Computed values

Calculations on the Cu(110) surface carrying 8.4 adsorbed nitrogen atoms per nm², with no termination before adsorption (0.72 nm² surface cell) with r2SCAN+rVV10 (remark: a rebuilt layer, which a real surface needn't reach; from a provisional projection) yield a mean ICOHP before the modification step for the back bonds to copper that remain intact, at a lifted surface copper atom bonded to 2 of the added nitrogen atoms of -0.89 eV and an average ICOHP of the intact back bonds to Cu after modification, for a lifted surface Cu atom bonded to 2 added N of -0.52 eV.
Calculations on the second intermediate in the aqueous cleavage of the Si-N bond of Si(OH)3-NHSiH3 (a cluster model of silicon nitride) by water (helped by acetic acid) (3 further explicit waters, etchant at 1 mol/L, associative path; at this point: adduct) with B3LYP-D4/C-PCM yield a d(Si–N) for the bond to the leaving group of 2.040 Å.
With r2SCAN with HSE06 band edges, we obtain for a Ta-on-Zr substitution (Ta$_\text{Zr}$) in Pb$_2$ZrTiO$_6$ (PZT 50/50) (No. 160) (remark: a further charge may be stable; this method missed its lab check) a stable dopant charge state q (the only one) of 1 e.
With RPBE//rev-vdW-DF2, we obtain for NiHCl/Ni(111) (remark: the same calculation in rev-vdW-DF2 missed its lab check) a formation energy referenced to solid nickel and HCl gas of -0.44 eV.
Calculations on the Mn interstitial (Mn$_\text{i}$) in CoSi$_2$ (cobalt disilicide) (No. 225) with r2SCAN yield a QTAIM atomic charge q(Mn) of 0.47 e, a local magnetic moment on Mn of 2.31 μB, a defect relaxation volume of 6.1 Å3, a d$_{min}$(Mn-Si) of 2.45 Å and a d$_{min}$(Mn-Co) of 2.58 Å.
Calculations on the reaction H2O* + Br* → HBr* + OH* on Si-terminated tetragonal MoSi2(112) with harmonic transition-state theory on r2SCAN+rVV10//rev-vdW-DF2 (remark: the same calculation in rev-vdW-DF2 missed its lab check on barriers) yield a common logarithm of the rate constant of the back reaction in s⁻¹ per site, at 300 °C and unit coverages of 12.5.
Calculations on interstitial F in 2H-WS2 (P63/mmc) with r2SCAN+rVV10 with HSE06 band edges (remark: a lower state may be missing) yield a highest thermodynamically stable charge state of 0.00 e and a lowest thermodynamically stable charge state of -1 e.
Calculations on a (111)-oriented rock-salt MgO/BeO superlattice (P1 phase, stress-free 2/1 cation-layer sequence, a ≤ b ≤ c along the pseudocubic axes) with PBEsol (remark: not checked against measurements; the rock-salt cell is probably only metastable; the rock-salt cell is far from its ideal form; functionals give different space groups) yield a site-averaged Mg polar displacement δ$_a$ of 0.098 Å, an average Mg polar off-centering along b of 0.094 Å, an avg. Mg polar shift ∥ c of 0.151 Å and a polarization P from ionic displacements and formal charges of 45.9 μC/cm².
With PBEsol, we obtain for non-crystalline Ti$_{36}$Al$_{54}$C$_{10}$ (liquid-quenched) (remark: some light atoms bonded to each other; a learned potential made the glass) a g(E$_F$) of 0.62 states/(eV atom).
With r2SCAN+rVV10, we obtain for the reaction As-As + H2O → As-OH + H-As of one molecule with one As-As bond in glassy As$_2$Se$_3$ (at one 2.57 Å bond picked for a low transition state and for a low product, with the attacked As bonded to 2 Se and 1 As, and the leaving As to 2 Se and 1 As at angles of 97° and 98° to the bond) (remark: a learned potential made the glass; a higher saddle may lie on the way) a zero-point energy (ZPE) contribution to the transition state energy, referenced to the isolated molecule and the empty glass of -0.07 eV.
Calculations on AgO (silver(II) oxide) (No. 131) (at the r2SCAN equilibrium geometry) with PBEsol + Boltzmann transport with a constant mean free path (remark: the same calculation in r2SCAN missed its lab check) yield an apparent carrier concentration from the magnitude of the mean Hall coefficient at 295 K of 6.96 ×10²² cm⁻³ and a μ$_H$/λ at 295 K (mean free path λ in nm) of 0.521 cm²/Vs.
With HSE06 on r2SCAN geometries, we obtain for an O atom (bonded to 1 In, 1 Ga and 2 Zn at 1.85 to 2.32 Å) in amorphous In-Ga-Zn oxide (In:Ga:Zn = 1:1:2) (defect-free, quenched sample 4) (remark: such values missed their lab check; a learned potential made the glass; the sign means little, as η is near 1) a ¹⁷O quadrupole coupling constant (C_Q) of -3.18 MHz.
Calculations on inward migration of oxygen at the Al/Sc-terminated (111) surface of Al$_3$Sc (1.1 O/nm², most stable site at depth ≤ 2.15 Å → most stable site at 2.15–4.3 Å depth) with rev-vdW-DF2 (remark: not checked against measurements) yield an overall electronic energy barrier (w/o ZPVE) of 0.45 eV, a zero-point energy (ZPE) contribution to the activation barrier of -0.02 eV and an attempt frequency ν$_0$ (T = 300 °C) of 6.2e+12 s⁻¹.
Calculations on the gas-phase ligand exchange MoO2Cl2 + Si2H6 → MoH(O)2Cl + SiH3SiH2Cl with transition-state theory with Eckart tunneling on ωB97M-V//ωB97X-D3(BJ) (remark: not checked against measurements) yield a log10(k$_∞$/cm³ molecule⁻¹ s⁻¹) at 100 °C of -29.7, a log10(k$_∞$/cm³ molecule⁻¹ s⁻¹) at 200 °C of -26.5, a log10(k$_∞$/cm³ molecule⁻¹ s⁻¹) at 300 °C of -24.3 and a log10(k$_∞$/cm³ molecule⁻¹ s⁻¹) at 400 °C of -22.8.
With a collision-limit estimate on PBE0-D3(BJ), we obtain for the gas-phase reaction Cu(dmae) → Cu + dmae (dmae: 2-dimethylaminoethoxo) (remark: not checked against measurements) a log10 k$_∞$ (s⁻¹), upper bound, 200 °C of -12.1, a log10 k$_∞$ (s⁻¹), upper bound, 300 °C of -7.0 and a log10 k$_∞$ (s⁻¹), upper bound, 400 °C of -3.5.
Calculations on one triplet O2 molecule in glassy Al$_2$SiO$_5$ (bottleneck of one simulation box, ring composition Al4Si2O6, nearest atom of the unperturbed glass 1.77 Å from the center, minimum guest–host separation r(O···O) = 2.41 Å) with PBE0-D3(BJ) on r2SCAN+rVV10 geometries (remark: not checked against measurements; a learned potential made the glass; the search can miss sites where the gas takes an electron or reacts) yield an E$_a$ for permeation (highest transition state on the easiest route through the glass vs. the free gas) of 1.85 eV and a migration energy E$_m$ (deepest site to the peak of the lowest-barrier path across the glass) of 1.59 eV.
Calculations on O interstitial in amorphous In-Ga-O (In:Ga = 1:5) (site optimized at q = 0 to a peroxide unit, with Ga neighbors 1.93 and 2.01 Å from one O and 1.94 and 2.18 Å from the other) with r2SCAN (remark: a learned potential made the glass; not checked against measurements, and a related check on crystals missed; one site in one model) yield an ε(2−/0) − E$_v$ of 0.81 eV.
With r2SCAN+rVV10, we obtain for B/Y co-substituted wurtzite AlN with cation-site fractions of 12.5% B and 12.5% Y (zero external stress, single Al$_{36}$B$_6$Y$_6$N$_{48}$ SQS cell, concerted ferroelectric switching via layered hexagonal geometry) a P$_{sp}$ (half the switching charge along c) of 130.4 μC/cm², an average relative displacement of anions and cations on polarization reversal of 1.182 Å and an effective charge of an anion over its travel of -2.98 e.
With a mean-field microkinetic model on RPBE//rev-vdW-DF2 (worse than guessing on published processes), we obtain for IrCp(CO)₂-based thermal ALD of Ir on the Ir(211) substrate with CH$_3$OH as the reactant gas (doses: 10 Pa for 2 s then 100 Pa for 10 s, with 5 s purges) (remark: this model missed its lab check; every site acts as a step edge in the model; the precursor already loosens a ligand as it lands; the model has no sink for the precursor's carbon, so any that stays limits growth; no growth of Ir, with solid C favoured; that may be false, as this functional puts deposition too far uphill; not yet steady) a net number of Ir atoms deposited per unit area per cycle at 100 °C of 0.0079 atoms/nm².
Calculations on the complex formed by a native O interstitial and a Mg-on-Zn substitution (O$_\text{i}$–Mg$_\text{Zn}$) in InGaZnO$_4$ (IGZO) (No. 10) (Ga and Zn ordered in rows, charge +1, spin 1/2, about Cs symmetry, nucleus: Ga with 5 O at 1.86 to 2.21 Å, 3.57 Å from the atom with the most spin, mean of 2 alike) with DD-PBE0 on HSE06 geometries (remark: the isotropic part lacks core polarization) yield a gallium-69 contact hyperfine constant of -4.32 MHz and an anisotropic part (A∥ − a$_{iso}$)/2 of the ⁶⁹Ga hyperfine interaction of 0.32 MHz.
With PBEsol, we obtain for Al/Ta co-substituted Pca2₁ Hf$_{0.5}$Zr$_{0.5}$O$_2$ (Al on 6.25% of cation sites, Ta on 6.25% of cation sites) (fully relaxed (zero stress), one Hf$_{14}$Zr$_{14}$Al$_2$Ta$_2$O$_{64}$ SQS realization, single ferroelectric domain, Voigt axes 1 ∥ long lattice vector and 3 ∥ P counted from fluorite) (remark: not checked against measurements) an e33 piezoelectric coefficient of -1.60 C/m2, an e31 piezoelectric coefficient of -2.24 C/m2, an e32 piezoelectric coefficient of -1.73 C/m2, an e15 piezoelectric coefficient of -0.39 C/m2 and an e24 piezoelectric coefficient of 0.79 C/m2.
With r2SCAN ΔSCF on HSE06 geometries, we obtain for a Hf atom (bonded to 5 O at 1.94 to 2.22 Å; 2.4 Å into the amorphous HfO2 from the interface) in a stack of HfO2 on Ge(001) (remark: atoms' shifts narrowly missed their lab check; one small model of the interface; the frozen core made Hf's shifts 21% too large in test molecules) a hafnium 4f binding energy minus its average over the interior of the amorphous HfO$_2$ layer of -0.42 eV.
With LAK + defect scattering theory, we obtain for a Cl-on-Ni substitution (Cl$_\text{Ni}$) in Ni$_2$Si (dinickel silicide) (No. 62) (Ni site, Wyckoff 4c, nearest neighbor Si, d$_{NN}$ = 2.29 Å) (remark: not checked against measurements) a Δρ$_0$,avg/c in the dilute limit of 39.7 μΩ cm per at.%.
With ωB97M-V//ωB97X-D3(BJ), we obtain for gaseous NO2 (name: nitrogen dioxide) a contribution of oxygen 2p atomic orbitals to the molecular orbital holding the excess electron in the relaxed anion of 62 %, a contribution of nitrogen 2p atomic orbitals to the molecular orbital holding the excess electron in the relaxed anion of 20 %, a contribution of nitrogen 2s atomic orbitals to the molecular orbital holding the excess electron in the relaxed anion of 12 %, a proportion of the added electron's orbital lying outside the occupied shells of the free atoms at the optimized anion geometry of 6 % and an RMS radius of the excess-electron orbital in the relaxed anion of 1.4 Å.